At the HSE06 level, Bi 4f7/2 in BiS2 (space group C2/m, no. 12) shows a binding energy below the valence band edge of 156.23 eV.

At the r²SCAN level, Ge 3d in Zn2Ge3O8 (space group P4332, no. 212) (reference: germanium, in space group 227) shows a binding energy below the valence band edge of 28.70 eV, a shift in binding energy of -0.66 eV, an initial-state term of the binding energy shift ΔEB of -1.65 eV and a final-state relaxation component of ΔBE of 0.99 eV.

According to r²SCAN, Nb 3d in cation-ordered rocksalt Li3NbO4 (reference: niobium, in space group 229) has a binding energy below the valence band edge of 204.34 eV, a shift in binding energy of 2.04 eV, an initial-state term of the binding energy shift ΔEB of -0.13 eV and a final-state relaxation component of ΔBE of 2.17 eV.

According to r²SCAN, O 1s in Ba2LaNbO6 (space group C2/m, no. 12) (reference: IrO2, in space group 136) has a binding energy below the valence band edge of 527.36 eV, a shift in binding energy of -2.64 eV, an initial-state term of the binding energy shift ΔEB of -3.87 eV and a final-state relaxation component of ΔBE of 1.23 eV.

At the HSE06 level, the O 1s core level of NiAl2O4 (space group Imma) shows a binding energy below the valence band edge of 528.24 eV.

At the HSE06 level, Bi 4f7/2 in Bi2Si3O9 (space group P63/m, no. 176) shows a binding energy below the valence band edge of 155.64 eV.

According to r²SCAN, O 1s in ZnInGaO4 (space group Cmcm, no. 63) (reference: IrO2, in space group 136) has a binding energy below the valence band edge of 528.77 eV, a shift in binding energy of -1.23 eV, an initial-state term of the binding energy shift ΔEB of -2.79 eV and a final-state relaxation component of ΔBE of 1.57 eV.

According to r²SCAN, the As 3d core level of Al4Sb3As (space group P-43m) (reference: arsenic, in space group 166) has a binding energy below the valence band edge of 40.44 eV, a shift in binding energy of -1.26 eV, an initial-state term of the binding energy shift ΔEB of -1.68 eV and a final-state relaxation component of ΔBE of 0.41 eV.

At the r²SCAN level, Nb 3d in double perovskite Ba2YNbO6 (reference: niobium, in space group 229) shows a binding energy below the valence band edge of 204.70 eV, a shift in binding energy of 2.40 eV, an initial-state term of the binding energy shift ΔEB of 0.48 eV and a final-state relaxation component of ΔBE of 1.92 eV.

At the r²SCAN level, Ge 3d in BaGe4O9 (space group P321, no. 150) (reference: germanium, in space group 227) shows a binding energy below the valence band edge of 28.61 eV, a shift in binding energy of -0.75 eV, an initial-state term of the binding energy shift ΔEB of -1.97 eV and a final-state relaxation component of ΔBE of 1.22 eV.

At the r²SCAN level, the Ir 4f core level of In7GeIrO8 (space group F-43m) (reference: iridium, in space group 225) shows a binding energy below the valence band edge of 58.94 eV, a shift in binding energy of -1.86 eV, an initial-state term of the binding energy shift ΔEB of -2.84 eV and a final-state relaxation component of ΔBE of 0.98 eV.

According to HSE06, the Ge 3d5/2 core level of Mg2GeO4 (space group Pnma) has a binding energy below the valence band edge of 28.20 eV.

According to HSE06, Zn 2p3/2 in ordered Cd0.75Zn0.25Se (space group P-43m, no. 215) has a binding energy below the valence band edge of 1018.16 eV.

According to r²SCAN, the Ba 3d core level of scheelite-type BaWO4 (space group I41/a) (reference: barium, in space group 229) has a binding energy below the valence band edge of 777.48 eV, a shift in binding energy of -3.02 eV, an initial-state term of the binding energy shift ΔEB of -5.25 eV and a final-state relaxation component of ΔBE of 2.23 eV.

According to HSE06, Si 2p3/2 in monoclinic Cu2SiS3 has a binding energy below the valence band edge of 100.93 eV.

According to HSE06, Al 2p3/2 in AlVO4 (space group P-1, no. 2) has a binding energy below the valence band edge of 70.92 eV.